## (110)-oriented Co2Ga3Ir surface (P4/mmm), t_film = 4.1 Å
DFT (PBEsol) results
mean NN distance: 2.483 Å
separation of the film's two opposite outermost atomic planes: 2.518 Å
shortest interatomic distance: 2.447 Å

## Al2SeS (Pmn21), (100) surface, 9.4 Å film
DFT (PBE) results
mean NN distance: 2.309 Å
separation of the film's two opposite outermost atomic planes: 8.121 Å
shortest interatomic distance: 2.171 Å